Relaxed structures from a DFT study of Be on Si's site at the C core of the basal 30° Shockley partial in SiC (P63mc)

They can include metastable forms and reference structures, such as a clean host or a free molecule. Learned potentials proposed many of the starting structures, and made any amorphous part.

The defect in the dipole's cell (BeC448Si447), relaxed in r2SCAN:
896
Lattice="19.1785 -20.1684 -0.681 18.2296 20.1684 0.7312 0 0 12.3107" pbc="T T T"
C 15.352 -0.338 0.045
C 19.052 -2.835 0.149
Si 20.817 -2.199 0.125
C 17.269 -17.957 0.194
Si 20.832 -17.33 0.199
C 20.898 -5.353 0.238
Si 19.106 -4.729 0.224
C 24.432 -2.799 0.18
Si 15.485 -2.225 0.18
Si 26.208 -2.136 0.193
C 15.552 -15.435 0.286
C 20.886 -15.441 0.251
Si 19.112 -14.808 0.261
C 19.14 -12.913 0.291
C 24.5 -12.924 0.315
Si 15.585 -12.29 0.326
Si 20.924 -12.288 0.292
C 15.594 -10.406 0.326
C 20.932 -10.397 0.302
Si 17.37 -9.773 0.302
Si 22.714 -9.761 0.323
C 17.364 -7.881 0.283
C 22.707 -7.86 0.315
Si 15.585 -7.264 0.298
Si 20.919 -7.244 0.281
C 15.566 -5.38 0.269
Si 13.786 -4.762 0.313
Si 24.474 -4.695 0.275
C 13.742 -2.873 0.274
C 13.805 -12.905 0.365
C 10.257 -10.391 0.431
C 26.287 -10.401 0.383
Si 12.038 -9.778 0.378
Si 28.071 -9.767 0.449
C 12.035 -7.896 0.36
Si 10.254 -7.294 0.428
Si 26.285 -7.21 0.39
C 10.25 -5.422 0.44
C 26.281 -5.298 0.356
Si 10.264 -2.388 0.408
C 28.067 -7.855 0.475
Si 8.479 -4.794 0.515
Si 29.896 -4.699 0.543
C 31.674 -5.351 0.597
C 8.483 -2.911 0.567
C 29.941 -2.801 0.603
C 3.221 -2.844 0.676
Si 4.996 -2.22 0.667
Si 31.754 -2.192 0.691
Si 8.62 0.265 0.667
C 5.071 -0.325 0.764
C 31.88 -0.297 0.838
Si 3.32 0.316 0.786
Si 35.421 0.321 0.841
Si 30.142 0.344 0.91
C 3.423 2.205 0.878
Si 7.04 2.798 0.947
C 8.836 2.123 1.001
C 30.201 2.242 1.025
Si 33.739 2.845 0.962
C 7.086 4.69 0.999
Si 5.3 5.343 0.967
Si 7.111 7.863 1.04
Si 28.479 2.971 1.141
Si 10.696 5.297 1.12
Si 32.017 5.374 1.07
C 10.688 7.212 1.122
C 12.49 4.673 1.245
C 28.49 4.827 1.163
Si 26.709 5.42 1.24
C 26.708 7.298 1.233
Si 12.472 7.85 1.199
Si 28.487 7.904 1.174
C 12.464 9.752 1.212
Si 24.927 10.399 1.232
C 24.93 12.282 1.231
Si 12.473 12.922 1.247
C 24.997 2.253 1.312
Si 12.511 2.772 1.337
C 17.861 4.723 1.347
C 23.181 4.753 1.318
Si 16.071 5.343 1.313
Si 21.402 5.372 1.337
C 16.05 7.241 1.275
C 21.383 7.265 1.306
Si 17.826 7.873 1.299
Si 23.153 7.897 1.284
C 17.817 9.764 1.291
C 23.15 9.777 1.268
Si 14.248 10.388 1.259
Si 19.596 10.398 1.293
C 14.254 12.29 1.282
C 19.605 12.292 1.303
Si 17.828 12.914 1.31
Si 23.159 12.909 1.277
C 17.854 14.805 1.343
C 23.176 14.793 1.311
Si 16.082 15.438 1.341
Si 21.411 15.431 1.345
Si 25.072 0.353 1.432
C 14.328 2.181 1.405
C 19.7 2.215 1.417
Si 17.909 2.833 1.411
Si 23.221 2.865 1.366
C 16.134 17.334 1.403
Si 17.923 17.964 1.422
C 18.044 -0.324 1.55
C 23.341 -0.297 1.519
Si 19.797 0.32 1.518
C 18.003 19.859 1.501
Si 14.432 0.29 1.572
C 19.93 -17.959 1.724
Si 18.165 -17.328 1.741
C 16.393 -2.849 1.72
C 21.73 -2.823 1.687
Si 18.147 -2.211 1.673
Si 23.5 -2.181 1.683
C 12.634 -0.364 1.663
C 18.214 -15.44 1.795
Si 16.445 -14.806 1.825
Si 21.79 -14.813 1.799
C 21.818 -12.915 1.829
Si 18.251 -12.29 1.835
C 18.261 -10.403 1.84
Si 20.039 -9.767 1.838
C 14.698 -7.885 1.847
C 20.032 -7.872 1.822
Si 18.249 -7.253 1.814
C 18.227 -5.366 1.776
C 23.582 -5.334 1.816
Si 16.443 -4.741 1.788
Si 21.783 -4.717 1.771
C 27.207 -2.72 1.813
Si 12.835 -2.244 1.808
C 16.471 -12.914 1.856
Si 12.924 -12.277 1.915
Si 23.605 -12.291 1.851
C 12.928 -10.4 1.909
C 23.61 -10.395 1.868
Si 14.704 -9.775 1.868
Si 25.394 -9.758 1.913
C 25.388 -7.847 1.918
Si 12.918 -7.273 1.887
Si 23.598 -7.229 1.859
C 12.9 -5.39 1.871
Si 27.192 -4.654 1.902
Si 9.364 -9.777 1.98
C 9.363 -7.902 1.972
Si 7.59 -7.279 2.033
Si 28.966 -7.223 2.032
C 28.976 -5.317 2.05
Si 11.123 -4.78 1.967
C 11.08 -2.861 1.995
C 7.598 -5.402 2.062
Si 5.838 -4.751 2.119
Si 7.659 -2.261 2.149
Si 29.052 -2.159 2.143
Si 32.582 -4.723 2.16
C 5.874 -2.856 2.18
C 32.634 -2.825 2.229
Si 2.348 -2.208 2.226
C 7.801 -0.367 2.239
Si 34.433 -2.201 2.269
C 2.42 -0.312 2.304
Si 0.666 0.32 2.322
Si 6.011 0.293 2.301
Si 27.634 0.55 2.346
C 34.522 -0.306 2.369
Si 32.762 0.329 2.404
Si 4.339 2.825 2.436
C 29.273 -0.293 2.455
C 6.118 2.179 2.453
C 32.845 2.219 2.497
C 4.391 4.716 2.49
Si 9.78 2.732 2.627
Si 31.091 2.861 2.566
C 9.788 4.648 2.625
C 31.124 4.75 2.615
Si 8 5.313 2.562
C 8.007 7.224 2.584
C 27.619 2.369 2.704
Si 29.369 5.418 2.695
C 29.376 7.295 2.705
Si 9.793 7.851 2.651
C 9.787 9.756 2.677
Si 11.57 10.392 2.742
Si 25.85 2.918 2.822
C 25.826 4.792 2.796
Si 13.392 5.324 2.786
Si 24.052 5.397 2.842
C 13.373 7.228 2.752
C 18.72 7.254 2.844
C 24.042 7.282 2.82
Si 15.153 7.862 2.803
Si 20.492 7.883 2.843
Si 25.816 7.903 2.778
C 15.144 9.757 2.803
C 20.486 9.77 2.83
C 25.815 9.777 2.763
Si 16.925 10.392 2.827
Si 22.262 10.402 2.812
C 11.57 12.3 2.771
C 16.933 12.29 2.844
C 22.269 12.292 2.818
Si 15.153 12.914 2.831
Si 20.496 12.914 2.844
C 11.601 2.132 2.883
C 22.354 2.23 2.923
Si 15.233 2.82 2.932
Si 20.573 2.847 2.943
C 15.188 4.71 2.854
C 20.525 4.736 2.886
Si 18.742 5.359 2.88
C 15.18 14.807 2.864
C 20.519 14.802 2.878
Si 18.75 15.435 2.893
C 26.053 -0.247 2.986
Si 22.443 0.335 3.037
C 17.033 2.204 2.961
C 18.797 17.33 2.952
C 15.397 -0.338 3.1
C 20.696 -0.311 3.077
Si 17.144 0.309 3.067
C 19.051 -2.835 3.228
Si 15.494 -2.225 3.248
Si 20.814 -2.199 3.204
C 17.27 -17.957 3.271
Si 20.834 -17.331 3.275
C 20.887 -15.441 3.328
Si 19.112 -14.809 3.339
C 15.567 -5.38 3.343
C 20.897 -5.354 3.317
Si 19.106 -4.729 3.302
C 13.748 -2.873 3.332
C 24.448 -2.787 3.257
Si 26.236 -2.117 3.277
Si 11.787 0.251 3.278
C 15.552 -15.435 3.363
C 13.806 -12.905 3.443
C 19.141 -12.914 3.369
C 24.499 -12.921 3.392
Si 15.585 -12.289 3.402
Si 20.925 -12.289 3.369
C 15.594 -10.406 3.401
C 20.932 -10.398 3.379
Si 17.37 -9.773 3.379
Si 22.714 -9.762 3.4
C 12.035 -7.896 3.438
C 17.364 -7.881 3.359
C 22.706 -7.862 3.393
Si 15.585 -7.263 3.375
Si 20.919 -7.244 3.36
C 26.283 -5.298 3.432
Si 13.788 -4.761 3.387
Si 24.48 -4.689 3.352
C 10.257 -10.39 3.51
C 26.288 -10.401 3.461
Si 12.038 -9.777 3.455
Si 28.071 -9.767 3.526
Si 10.255 -7.292 3.497
Si 26.286 -7.21 3.467
C 10.25 -5.422 3.511
C 28.067 -7.854 3.552
Si 8.48 -4.793 3.602
Si 29.894 -4.7 3.625
Si 10.233 -2.32 3.627
C 31.673 -5.351 3.675
C 8.477 -2.918 3.67
C 3.222 -2.843 3.748
C 29.937 -2.803 3.693
Si 5 -2.22 3.737
Si 31.749 -2.188 3.775
C 5.079 -0.325 3.813
Si 3.326 0.314 3.847
C 31.86 -0.293 3.934
Si 8.593 0.266 3.869
Si 35.423 0.321 3.919
Si 30.102 0.352 4.005
C 3.425 2.204 3.954
Si 7.035 2.807 4.029
Si 33.739 2.845 4.04
Si 5.298 5.346 4.045
C 8.809 2.141 4.091
C 30.204 2.24 4.109
C 7.08 4.698 4.077
Si 32.018 5.374 4.148
Si 7.111 7.863 4.118
C 10.217 -0.507 4.166
Si 28.473 2.928 4.228
C 28.485 4.803 4.245
Si 10.7 5.299 4.194
C 10.69 7.214 4.197
C 12.502 4.689 4.317
Si 26.711 5.415 4.318
C 26.708 7.295 4.311
Si 12.473 7.852 4.277
Si 28.486 7.906 4.253
C 12.465 9.754 4.29
C 23.15 9.777 4.346
Si 14.249 10.388 4.336
Si 24.926 10.4 4.31
C 24.93 12.283 4.31
Si 12.473 12.922 4.325
C 24.996 2.262 4.386
Si 12.537 2.795 4.412
Si 23.221 2.866 4.441
C 17.862 4.724 4.426
C 23.18 4.754 4.396
Si 16.073 5.346 4.393
Si 21.401 5.372 4.414
C 16.051 7.244 4.353
C 21.382 7.265 4.384
Si 17.826 7.874 4.377
Si 23.152 7.897 4.361
C 17.818 9.764 4.368
Si 19.596 10.398 4.371
C 14.254 12.29 4.359
C 19.605 12.293 4.382
Si 17.828 12.914 4.389
Si 23.16 12.909 4.354
C 17.855 14.805 4.422
C 23.177 14.793 4.386
Si 16.083 15.437 4.419
Si 21.412 15.432 4.421
Si 25.11 0.37 4.493
C 14.358 2.191 4.476
C 19.703 2.215 4.496
Si 17.913 2.834 4.492
C 16.135 17.333 4.481
Si 17.924 17.964 4.501
C 18.047 -0.321 4.631
C 23.36 -0.288 4.579
Si 14.54 0.295 4.636
Si 19.798 0.32 4.599
C 18.005 19.859 4.581
C 12.849 -0.367 4.713
C 19.933 -17.96 4.802
Si 18.167 -17.33 4.819
Si 21.785 -4.715 4.847
C 16.389 -2.846 4.798
C 21.734 -2.819 4.762
Si 18.146 -2.209 4.752
Si 23.505 -2.173 4.756
C 18.215 -15.44 4.873
Si 16.445 -14.806 4.903
Si 21.788 -14.81 4.877
C 16.47 -12.913 4.933
C 21.817 -12.913 4.907
Si 18.251 -12.29 4.913
Si 23.605 -12.292 4.929
C 18.26 -10.402 4.917
C 23.61 -10.395 4.946
Si 14.708 -9.778 4.945
Si 20.039 -9.768 4.915
C 14.707 -7.895 4.924
C 20.031 -7.872 4.9
Si 18.248 -7.253 4.892
Si 23.598 -7.229 4.935
C 12.931 -5.42 4.948
C 18.225 -5.365 4.854
C 23.583 -5.334 4.89
Si 16.44 -4.739 4.866
C 27.198 -2.73 4.894
Si 12.883 -2.256 4.881
Si 12.924 -12.275 4.993
C 12.929 -10.398 4.987
Si 25.394 -9.758 4.99
C 25.389 -7.846 4.996
Si 12.933 -7.287 4.964
Si 11.161 -4.835 5.033
Si 27.189 -4.657 4.98
C 11.174 -3.006 5.046
Si 9.366 -9.771 5.059
C 9.367 -7.89 5.052
Si 7.591 -7.276 5.112
Si 28.966 -7.225 5.11
C 7.594 -5.402 5.143
C 28.974 -5.321 5.129
Si 5.833 -4.754 5.197
Si 32.584 -4.724 5.237
Si 7.608 -2.246 5.223
Si 29.022 -2.148 5.222
C 5.849 -2.866 5.26
C 32.638 -2.828 5.304
Si 2.358 -2.208 5.305
Si 34.434 -2.201 5.346
C 7.62 -0.354 5.326
C 2.44 -0.312 5.383
C 34.528 -0.307 5.444
Si 0.676 0.318 5.401
Si 5.934 0.308 5.386
C 29.161 -0.262 5.515
Si 32.774 0.33 5.472
C 6.101 2.192 5.532
Si 4.333 2.835 5.515
C 32.848 2.22 5.574
Si 31.095 2.863 5.64
C 4.387 4.723 5.568
Si 8.004 5.313 5.637
Si 9.808 2.743 5.686
C 9.796 4.656 5.7
C 31.126 4.751 5.692
C 8.007 7.225 5.662
Si 9.793 7.851 5.729
C 27.59 2.373 5.777
Si 29.371 5.42 5.764
C 13.374 7.232 5.831
C 29.377 7.296 5.78
C 9.787 9.757 5.755
C 25.816 9.781 5.841
Si 11.57 10.392 5.82
C 11.57 12.3 5.848
C 10.262 -0.504 5.905
C 11.642 2.157 5.932
Si 25.835 2.929 5.897
C 15.189 4.715 5.934
C 25.82 4.798 5.876
Si 13.393 5.328 5.869
Si 24.049 5.401 5.92
C 18.72 7.254 5.922
C 24.041 7.285 5.898
Si 15.153 7.864 5.882
Si 20.492 7.884 5.921
Si 25.817 7.905 5.855
C 15.144 9.758 5.881
C 20.486 9.771 5.908
Si 16.925 10.393 5.905
Si 22.262 10.403 5.891
C 16.933 12.29 5.922
C 22.27 12.294 5.897
Si 15.154 12.914 5.908
Si 20.497 12.915 5.922
C 15.18 14.806 5.941
C 25.946 -0.284 6.042
C 17.038 2.207 6.042
C 22.358 2.23 6.002
Si 15.235 2.824 6.014
Si 20.575 2.846 6.022
C 20.526 4.736 5.964
Si 18.742 5.359 5.959
C 20.521 14.804 5.956
Si 18.752 15.436 5.971
C 18.802 17.332 6.03
Si 22.455 0.336 6.107
Si 27.588 0.554 6.139
C 15.423 -0.331 6.2
C 20.705 -0.31 6.155
Si 11.905 0.268 6.194
Si 17.156 0.312 6.161
C 17.269 -17.957 6.349
C 19.053 -2.833 6.305
C 24.431 -2.799 6.336
Si 15.498 -2.217 6.335
Si 20.817 -2.198 6.281
Si 26.208 -2.136 6.349
Si 20.835 -17.332 6.355
C 15.552 -15.435 6.442
C 20.887 -15.442 6.406
Si 19.113 -14.809 6.417
C 19.141 -12.914 6.447
Si 20.925 -12.289 6.447
C 17.364 -7.88 6.438
Si 20.919 -7.243 6.437
C 15.566 -5.378 6.424
C 20.898 -5.353 6.393
Si 19.107 -4.728 6.379
Si 24.473 -4.695 6.43
C 13.75 -2.865 6.428
C 13.806 -12.904 6.521
C 24.501 -12.924 6.47
Si 15.585 -12.289 6.481
C 15.593 -10.405 6.481
C 20.933 -10.398 6.457
C 26.288 -10.401 6.538
Si 12.038 -9.774 6.534
Si 17.37 -9.772 6.457
Si 22.714 -9.761 6.478
C 12.035 -7.892 6.515
C 22.707 -7.86 6.471
Si 15.585 -7.261 6.453
Si 26.285 -7.21 6.546
C 26.281 -5.298 6.512
Si 13.788 -4.75 6.467
Si 10.262 -2.298 6.514
C 10.258 -10.391 6.587
Si 28.071 -9.767 6.604
C 28.067 -7.854 6.631
Si 10.257 -7.281 6.583
C 10.256 -5.405 6.594
Si 8.487 -4.777 6.667
Si 29.896 -4.699 6.698
C 8.499 -2.897 6.715
C 31.674 -5.351 6.752
C 3.228 -2.842 6.833
C 29.94 -2.801 6.758
Si 5.007 -2.219 6.823
Si 31.754 -2.192 6.846
Si 8.692 0.262 6.763
C 5.084 -0.324 6.923
Si 3.329 0.314 6.944
C 31.88 -0.297 6.993
Si 35.42 0.321 6.996
C 3.427 2.204 7.035
Si 30.141 0.344 7.065
C 8.85 2.124 7.146
Si 7.057 2.794 7.096
Si 33.738 2.845 7.118
Si 5.304 5.341 7.121
C 30.201 2.242 7.181
C 7.089 4.689 7.152
Si 32.017 5.374 7.225
Si 7.111 7.863 7.195
Si 28.479 2.971 7.296
C 28.489 4.827 7.318
Si 10.7 5.299 7.275
C 10.688 7.215 7.276
Si 28.488 7.904 7.33
C 12.499 4.693 7.396
Si 26.709 5.421 7.395
C 16.05 7.245 7.433
C 26.708 7.298 7.388
Si 12.473 7.851 7.356
Si 23.153 7.897 7.439
C 12.465 9.753 7.368
C 17.818 9.765 7.446
C 23.15 9.778 7.424
Si 14.249 10.388 7.414
Si 19.596 10.398 7.449
Si 24.927 10.401 7.389
C 14.254 12.29 7.437
C 24.931 12.285 7.389
Si 12.473 12.922 7.403
Si 23.16 12.911 7.434
C 24.996 2.253 7.468
Si 12.515 2.789 7.495
Si 23.221 2.865 7.523
C 17.862 4.725 7.506
C 23.18 4.754 7.474
Si 16.072 5.346 7.474
Si 21.401 5.372 7.493
C 21.383 7.265 7.462
Si 17.826 7.874 7.455
C 19.604 12.293 7.459
Si 17.828 12.914 7.466
C 17.854 14.805 7.499
C 23.179 14.796 7.469
Si 16.082 15.438 7.496
Si 21.414 15.432 7.502
Si 25.071 0.353 7.588
C 14.346 2.195 7.552
C 19.704 2.216 7.575
Si 17.913 2.835 7.571
C 16.134 17.334 7.559
Si 17.923 17.964 7.578
C 18.057 -0.321 7.717
C 23.34 -0.297 7.675
Si 14.473 0.297 7.699
Si 19.803 0.321 7.681
C 18.003 19.859 7.657
C 21.73 -2.822 7.844
Si 18.15 -2.209 7.832
Si 23.5 -2.181 7.839
C 12.743 -0.335 7.764
C 19.931 -17.959 7.879
Si 18.166 -17.329 7.896
C 18.215 -15.44 7.95
C 18.228 -5.366 7.931
Si 16.445 -4.739 7.943
Si 21.782 -4.717 7.926
C 16.397 -2.848 7.878
Si 16.446 -14.806 7.98
Si 21.792 -14.813 7.954
C 16.471 -12.914 8.011
C 21.818 -12.915 7.984
Si 18.252 -12.29 7.99
Si 23.606 -12.291 8.006
C 18.261 -10.402 7.995
C 23.61 -10.395 8.023
Si 14.703 -9.772 8.023
Si 20.039 -9.767 7.993
C 14.696 -7.881 8.002
C 20.032 -7.872 7.978
Si 12.916 -7.264 8.04
Si 18.249 -7.253 7.969
Si 23.598 -7.229 8.014
C 12.898 -5.377 8.024
C 23.582 -5.334 7.971
C 27.207 -2.72 7.969
Si 12.853 -2.179 7.961
Si 12.924 -12.276 8.07
C 12.928 -10.398 8.064
Si 9.365 -9.774 8.135
Si 25.394 -9.758 8.068
C 9.364 -7.896 8.125
C 25.388 -7.846 8.074
Si 11.127 -4.745 8.114
Si 27.191 -4.654 8.057
C 11.085 -2.796 8.135
Si 7.594 -7.272 8.188
Si 28.966 -7.224 8.188
C 7.607 -5.39 8.218
C 28.976 -5.317 8.205
Si 5.846 -4.744 8.274
Si 32.582 -4.723 8.316
C 5.894 -2.848 8.339
Si 7.687 -2.245 8.296
Si 29.052 -2.159 8.298
C 32.633 -2.825 8.384
Si 2.35 -2.207 8.38
Si 34.432 -2.201 8.424
C 7.864 -0.354 8.387
Si 6.036 0.295 8.45
C 2.421 -0.312 8.457
C 34.521 -0.306 8.524
Si 0.667 0.32 8.477
Si 27.634 0.55 8.501
C 29.273 -0.293 8.61
Si 32.762 0.329 8.559
C 6.131 2.18 8.606
Si 4.345 2.823 8.589
C 4.394 4.715 8.645
C 32.844 2.219 8.652
Si 31.091 2.861 8.722
Si 8.004 5.314 8.713
C 8.006 7.225 8.739
Si 9.818 2.723 8.762
C 9.786 4.65 8.777
C 31.124 4.75 8.77
Si 29.369 5.418 8.85
Si 9.792 7.85 8.806
C 9.787 9.757 8.833
C 27.619 2.369 8.859
Si 13.388 5.322 8.946
C 13.373 7.228 8.911
C 29.376 7.296 8.86
Si 25.817 7.904 8.934
C 25.816 9.779 8.918
Si 11.57 10.392 8.898
C 11.57 12.3 8.926
C 11.599 2.141 9.001
Si 25.85 2.918 8.978
C 15.185 4.71 9.013
C 20.525 4.736 9.043
C 25.826 4.792 8.952
Si 18.742 5.359 9.038
Si 24.052 5.397 8.997
C 18.72 7.254 9.001
C 24.043 7.283 8.976
Si 15.151 7.862 8.961
Si 20.492 7.884 8.999
C 15.143 9.757 8.959
C 20.486 9.771 8.986
Si 16.925 10.392 8.983
Si 22.262 10.403 8.968
C 16.932 12.29 8.999
C 22.269 12.292 8.973
Si 15.153 12.914 8.986
Si 20.496 12.915 8.999
C 15.179 14.807 9.019
C 20.519 14.803 9.033
Si 18.75 15.436 9.048
C 26.053 -0.247 9.142
C 17.031 2.204 9.119
C 22.354 2.23 9.081
Si 15.227 2.816 9.086
Si 20.573 2.847 9.101
C 18.798 17.33 9.107
C 20.697 -0.311 9.24
Si 17.139 0.309 9.231
Si 22.443 0.336 9.195
Be 12.109 0.406 9.213
C 15.394 -0.338 9.261
C 17.269 -17.957 9.426
Si 20.834 -17.331 9.429
C 19.051 -2.834 9.386
C 24.448 -2.787 9.412
Si 15.493 -2.223 9.403
Si 20.814 -2.198 9.361
Si 26.236 -2.117 9.432
C 15.552 -15.435 9.519
C 20.887 -15.441 9.483
Si 19.112 -14.809 9.493
C 19.141 -12.914 9.524
C 24.498 -12.921 9.547
Si 20.925 -12.289 9.524
C 20.932 -10.398 9.535
Si 17.37 -9.773 9.534
C 17.364 -7.881 9.514
C 22.706 -7.862 9.549
Si 15.586 -7.262 9.53
Si 20.919 -7.244 9.515
C 15.567 -5.379 9.498
C 20.897 -5.354 9.473
Si 13.789 -4.756 9.537
Si 19.106 -4.729 9.458
Si 24.48 -4.689 9.507
C 13.748 -2.871 9.483
C 13.806 -12.905 9.598
Si 15.585 -12.289 9.557
C 15.594 -10.405 9.555
C 26.288 -10.401 9.616
Si 12.038 -9.776 9.609
Si 22.714 -9.762 9.555
C 12.036 -7.894 9.591
Si 10.257 -7.287 9.647
Si 26.286 -7.21 9.622
C 26.283 -5.298 9.588
C 10.257 -10.389 9.664
Si 28.071 -9.767 9.682
C 28.067 -7.854 9.708
C 10.257 -5.413 9.66
C 31.673 -5.351 9.83
Si 8.491 -4.786 9.76
Si 29.894 -4.7 9.78
C 8.495 -2.892 9.837
C 29.937 -2.803 9.848
Si 10.287 -2.338 9.806
C 3.225 -2.842 9.902
Si 5.004 -2.218 9.889
Si 31.749 -2.188 9.93
C 5.084 -0.322 9.959
Si 3.327 0.315 9.997
Si 8.573 0.325 10.033
C 31.86 -0.293 10.089
Si 35.422 0.321 10.074
C 3.428 2.204 10.108
Si 30.101 0.352 10.16
C 8.824 2.163 10.244
Si 7.034 2.817 10.181
Si 33.739 2.845 10.195
C 7.082 4.702 10.232
Si 5.298 5.348 10.199
C 30.204 2.24 10.264
Si 10.698 5.294 10.346
Si 32.018 5.374 10.302
Si 7.111 7.863 10.272
Si 28.473 2.928 10.383
C 28.485 4.803 10.4
C 10.688 7.211 10.354
Si 12.471 7.849 10.434
Si 28.487 7.906 10.407
C 12.464 9.752 10.446
C 24.996 2.262 10.542
Si 12.497 2.76 10.531
C 12.493 4.674 10.476
Si 26.711 5.415 10.473
C 16.05 7.242 10.511
C 21.383 7.265 10.539
C 26.709 7.295 10.466
Si 17.825 7.873 10.533
Si 23.153 7.897 10.516
C 17.817 9.764 10.524
C 23.15 9.778 10.501
Si 14.248 10.388 10.492
Si 19.596 10.398 10.526
Si 24.927 10.401 10.464
C 14.254 12.29 10.515
C 19.604 12.292 10.537
C 24.931 12.285 10.463
Si 12.473 12.922 10.48
Si 17.828 12.914 10.544
Si 23.16 12.911 10.508
C 23.178 14.796 10.539
Si 25.111 0.37 10.649
C 14.328 2.176 10.626
Si 17.907 2.832 10.648
Si 23.222 2.866 10.597
C 17.86 4.723 10.583
C 23.18 4.754 10.551
Si 16.07 5.343 10.55
Si 21.402 5.373 10.57
C 17.854 14.804 10.577
Si 16.082 15.437 10.574
Si 21.412 15.432 10.575
C 16.134 17.333 10.636
C 10.02 -0.64 10.686
C 23.361 -0.288 10.736
C 19.698 2.215 10.654
Si 17.923 17.964 10.655
C 18.004 19.859 10.735
C 12.732 -0.41 10.832
C 18.034 -0.323 10.795
Si 14.457 0.277 10.758
Si 19.79 0.319 10.759
C 21.734 -2.82 10.918
Si 18.142 -2.21 10.91
Si 23.505 -2.173 10.911
C 19.933 -17.96 10.956
Si 18.166 -17.33 10.974
C 18.215 -15.44 11.028
Si 21.787 -14.808 11.033
Si 18.247 -7.253 11.047
C 18.224 -5.366 11.009
C 23.584 -5.334 11.046
Si 16.439 -4.739 11.022
Si 21.785 -4.716 11.003
C 16.384 -2.846 10.958
C 27.198 -2.73 11.05
Si 12.874 -2.266 11.028
Si 16.445 -14.806 11.058
C 16.47 -12.913 11.088
C 21.816 -12.912 11.062
Si 12.924 -12.276 11.147
Si 18.251 -12.29 11.068
Si 23.605 -12.291 11.085
C 12.93 -10.398 11.141
C 18.26 -10.403 11.072
C 23.61 -10.395 11.102
Si 14.709 -9.78 11.1
Si 20.039 -9.768 11.07
Si 25.394 -9.758 11.145
C 14.709 -7.898 11.079
C 20.031 -7.872 11.055
Si 12.936 -7.293 11.118
Si 23.598 -7.229 11.09
C 12.936 -5.429 11.101
Si 27.189 -4.657 11.135
Si 9.366 -9.772 11.212
C 9.367 -7.89 11.202
C 25.389 -7.846 11.151
Si 11.165 -4.86 11.194
C 11.183 -3.039 11.227
Si 7.59 -7.278 11.265
Si 28.966 -7.225 11.266
C 7.594 -5.401 11.294
C 28.974 -5.321 11.284
Si 5.83 -4.755 11.351
Si 32.584 -4.724 11.392
C 5.846 -2.866 11.415
Si 7.6 -2.249 11.386
Si 29.023 -2.148 11.377
C 32.638 -2.828 11.459
Si 2.356 -2.208 11.457
Si 34.434 -2.202 11.501
C 2.439 -0.312 11.533
C 7.602 -0.344 11.491
Si 5.91 0.317 11.535
C 34.528 -0.307 11.599
Si 0.674 0.318 11.554
Si 32.774 0.33 11.628
C 29.162 -0.262 11.671
C 6.098 2.197 11.685
C 32.848 2.22 11.729
Si 4.329 2.838 11.669
C 4.386 4.725 11.723
Si 31.095 2.863 11.796
C 31.126 4.751 11.847
Si 8.001 5.315 11.794
C 8.007 7.224 11.818
C 27.59 2.373 11.932
Si 9.795 2.747 11.851
C 9.793 4.654 11.859
Si 29.371 5.42 11.919
C 29.377 7.297 11.934
Si 9.793 7.849 11.883
C 9.787 9.756 11.911
C 25.821 4.798 12.031
Si 13.385 5.314 12.02
C 13.371 7.223 11.988
Si 15.15 7.86 12.037
Si 25.817 7.904 12.01
C 15.143 9.756 12.037
C 25.816 9.78 11.995
Si 11.57 10.392 11.976
Si 22.262 10.403 12.045
C 11.57 12.3 12.004
C 22.27 12.294 12.05
C 11.61 2.126 12.096
Si 25.836 2.929 12.052
C 15.181 4.703 12.089
C 20.526 4.735 12.119
Si 18.742 5.358 12.114
Si 24.049 5.401 12.075
C 18.72 7.254 12.078
C 24.041 7.285 12.053
Si 20.492 7.883 12.076
C 20.486 9.771 12.063
Si 16.924 10.392 12.061
C 16.932 12.29 12.077
Si 15.153 12.913 12.064
Si 20.496 12.915 12.077
C 15.18 14.806 12.097
C 20.52 14.803 12.11
Si 18.751 15.436 12.126
C 10.161 -0.575 12.154
C 25.947 -0.284 12.198
C 17.021 2.202 12.197
C 22.357 2.23 12.157
Si 15.216 2.809 12.161
Si 20.574 2.846 12.176
C 18.8 17.332 12.184
C 20.704 -0.312 12.31
Si 11.852 0.238 12.308
Si 17.118 0.308 12.312
Si 22.454 0.336 12.262
Si 27.589 0.554 12.295
